Within LAK on r2SCAN geometries, an O atom (bonded to 1 In and 2 Ga; 3.51 Å from the defect) at an O vacancy (charge +2; the missing O was bonded to 2 In and 2 Ga; nearest metals In at 2.3 Å, Ga at 2.5 Å, In at 2.6 Å, Ga at 3.0 Å and Ga at 3.3 Å) in low-density amorphous InGaZnO$_{4}$ (5.53 g/cm³) (remark: such values missed their lab check; a learned potential made the glass) is found to have a ¹⁷O C_Q of 5.15 MHz.